First-principles data

Compound & Symmetry & System & Functional & Remark & Surface energy [J m-2] \\
\hline
(001)-oriented rocksalt hafnium nitride surface & Fm-3m & slab thickness = 20.4 Å & AM05 & doubtful: it includes the strain energy of another functional's geometry & 1.72 \\
(110)-oriented tetragonal PtNi3 surface & P4/mmm & slab thickness = 3.7 Å & EAM (force field) & - & 2.28 \\
(11-20)-oriented rhombohedral ordered HgSe0.4Te0.6 surface & R3m & slab thickness = 6.9 Å & PBE & - & 0.12 \\
(001)-oriented monoclinic Ga2Al2GeO8 surface & C2/m & slab thickness = 22.9 Å & MACE-MPA-0+D3(BJ) (machine-learned potential) & - & 1.51 \\
(100)-oriented monoclinic NbMnGe4 surface & C2/m & slab thickness = 12.6 Å & MACE-MPA-0 (machine-learned potential) & - & 0.78 \\
(100)-oriented orthorhombic ordered Na0.5Li0.5C surface & Imm2 & slab thickness = 8.1 Å & PBEsol & doubtful: it includes the strain energy of another functional's geometry & 0.28 \\
(11-20)-oriented trigonal GaAlNP surface & P3m1 & slab thickness = 5.2 Å & PBEsol & - & 0.77 \\
(010)-oriented monoclinic MgCd2ZnTe4 surface & Cm & slab thickness = 4.6 Å & PET-OMat-S (machine-learned potential) & - & 0.18 \\
(010)-oriented monoclinic GaAl3As3Sb surface & Cm & slab thickness = 8.1 Å & PET-OMAD-S (machine-learned potential) & - & 0.68 \\
cubic Mn (manganese) & Fm-3m & (110) surface, slab thickness = 8.7 Å & PBEsol & doubtful: it includes the strain energy of another functional's geometry & 3.43 \\
(010)-oriented orthorhombic lanthanum tantalate surface & - & slab thickness = 15.0 Å & PBE & - & 0.66 \\
LaBO3 & Pnma & (010) surface, 7.6 Å film & PBE+D3 & doubtful: it includes the strain energy of another functional's geometry & 1.64 \\
(100)-oriented orthorhombic ordered In0.5Al0.5P surface & Pmn21 & slab thickness = 8.0 Å & PBEsol & - & 0.71 \\
(11-20)-oriented rhombohedral ordered Mg0.5Zn0.5Se surface & R3m & slab thickness = 10.2 Å & PBEsol & - & 0.44 \\
ScInN2 & R-3m & (11-20) surface, 11.5 Å film & PET-OMAD-S (machine-learned potential) & - & 2.15 \\
(11-20)-oriented trigonal Si2CGe surface & P3m1 & slab thickness = 8.7 Å & PET-MAD-S 1.6 (machine-learned potential) & - & 0.47 \\